Crystal	System	Method	Remark	Result
amorphous InGaZnO4 with a low mass density of 5.53 g cm⁻³	metal with a share of the trapped electrons at an O vacancy holding one H (charge -1; with two electrons trapped on metals)	r²SCAN ΔSCF	not checked against measurements; a learned potential made the glass; without the cell's charged background, about 0.2 eV higher per unit of positive charge; some sites may ionize in a larger cell; some sites aren't minima in HSE06; some sites include a lasting rearrangement of the glass; most sites are probably less stable than at charge +1	core-level In 3d binding-energy shift (relative to its element's mean in the defect-free film, mean over 32 sites where that is In) -0.39 eV; core-level In 3d binding-energy shift (relative to its element's mean in the defect-free film, lowest of 32 sites where that is In) -1.20 eV; core-level In 3d binding-energy shift (relative to its element's mean in the defect-free film, highest of 32 sites where that is In) 0.07 eV; core-level In 3d binding-energy shift (relative to its element's mean in the defect-free film, mean over the 12 sites where it's bonded to 3 O) -0.35 eV; core-level In 3d binding-energy shift (relative to its element's mean in the defect-free film, mean over the 13 sites where it's bonded to 4 O) -0.45 eV; core-level In 3d binding-energy shift (relative to its element's mean in the defect-free film, mean over the 3 sites where it's bonded to 4 O and 1 H) -0.46 eV
amorphous oxide with a metal composition of In:Ga:Zn = 2:1:2	In atom (neighbours O at 2.17, 2.18, 2.18, 2.22, 2.22 and 2.43 Å; nearest metal In at 3.09 Å; 3.34 Å from the defect) at interstitial H (charge +1; as a hydroxyl; nearest metals Ga at 2.4 Å, Zn at 2.4 Å, Ga at 2.9 Å, Zn at 3.0 Å and In at 3.3 Å)	HSE06 ΔSCF on r²SCAN geometries	not checked against measurements; a learned potential made the glass; without the cell's charged background, about 0.2 eV higher per unit of positive charge	core-level In 3d binding-energy shift (relative to its element's mean in the defect-free film) 0.46 eV